FeNiSi2 (space group P21)
functional: r2SCAN meta-GGA
mass density: 6.59 g cm⁻³
energy relative to the most stable decomposition products: -15 meV/atom
E_coh: 5.05 eV per atom
electronic DOS g(EF): 0.10 per eV per atom

PbSbO2I (space group Cmmm)
functional: vdW-DF-cx
mean atomic volume: 21.4 Å^3/atom

Nd3Pt3Bi4 (space group R3m)
functional: r2SCAN meta-GGA
remark: 4f moments left out; the magnetic order is undecided
site magnetic moment (max.): 0.11 μB
magnetization: 0.03 T
magnitude of the spin polarization at the Fermi level: 20 %

Cs2MnVF6 (space group P4/mmm)
functional: r2SCAN+U
modulus of rigidity (G): 37 GPa
modulus of elasticity in tension: 95 GPa